{"formula": "InGaZnO₄ with an amorphous structure", "case": "In atom (bonded to 5 O at 2.06 to 2.20 Å), defect-free, melt-quenched sample 5", "xc": "r²SCAN", "remark": "such values missed their lab check, which had only other elements; a learned potential made the glass; the sign means little, as η is near 1", "C_Q(¹¹⁵In) [MHz]": -75, "electric field gradient asymmetry parameter": 1}